DFT results

* interstitial B at the coincidence interface of C54 TiSi2(001) with N-terminated TiN(111), one solute atom per 1.38 nm², matched at 7:19 surface cells, rotated by 4.2°, TiN strained by -3.1% and -3.6%, with a the shortest axis and c the longest: RPBE (remark: not checked against measurements; an idealized interface, with no sites tried inside the TiN) ΔE_seg for the preferred segregation site, vs an interstitial site in bulk TiSi2 (<0 = bound) -0.74 eV